Calculated properties

With HSE06, we obtain for MgSi2O5 (Pmmn) a calculated direct gap Eg^dir of 6.64 eV, a density of 3.71 g cm⁻³ and an E_compound − E_competing phases of 284 meV/atom.